Computed values

Formula, Symmetry, Case, Method, Remark, Result
Cr1 Mo1 N4 W2, "P-3m1, no. 164", -, DFT (LDA), doubtful, mean density of states in a window of roughly ±0.4 eV centred on E_F 0.518 states/eV per atom
N3 Ta2 Zr1, "P-6m2, no. 187", -, DFT-PBE, -, mean density of states in a window of roughly ±0.4 eV centred on E_F 0.369 states/eV per atom
Mo1 Nb1 S4, "Cm, no. 8", -, DFT-PBE, -, mean density of states in a window of roughly ±0.4 eV centred on E_F 0.359 states/eV per atom
Se4 Ta1 W1, -, nanosheet, DFT-r2SCAN, -, mean density of states in a window of roughly ±0.4 eV centred on E_F 0.424 states/eV per atom
TaMnAl10, P312, -, DFT-PBEsol, -, mean density of states in a window of roughly ±0.4 eV centred on E_F 0.284 states/eV per atom
SrZn13, Fm-3c, "Ga substituting for Zn (12-fold site), 1 in 26", PBE+D3(BJ), -, mean density of states in a window of roughly ±0.4 eV centred on E_F 0.191 states/eV per atom
Ga5 In1 La1 Li1, "P4/mmm, no. 123", -, DFT-PBEsol, -, "mean density of states in a window of roughly ±0.4 eV centred on E_F 0.421 states/eV per atom; energy of mixing ΔE_mix (reference states: LiLaIn6 and LiLaGa6, both in space group P4/mmm) 17.3 meV per atom"
NiAs-type SnCu, "P63/mmc, no. 194", -, DFT (LDA), -, mean density of states in a window of roughly ±0.4 eV centred on E_F 0.299 states/eV per atom
α-titanium, -, "neutral oxygen interstitial, supercell of 36 atoms", DFT-r2SCAN, -, mean density of states in a window of roughly ±0.4 eV centred on E_F 1.084 states/eV per atom
δ-molybdenum mononitride, "P63mc, no. 186", -, DFT-PBEsol, -, mean density of states in a window of roughly ±0.4 eV centred on E_F 0.399 states/eV per atom
Mo1 S2 Se2 Ta1, "P-6m2, no. 187", -, PBE+D3(BJ), doubtful, mean density of states in a window of roughly ±0.4 eV centred on E_F 0.398 states/eV per atom
ordered Si0.5Ge0.375Sn0.125, "P3m1, no. 156", "neutral silicon monovacancy (next to 4 Si), supercell of 32 atoms", DFT-PBE, -, mean density of states in a window of roughly ±0.4 eV centred on E_F 0.152 states/eV per atom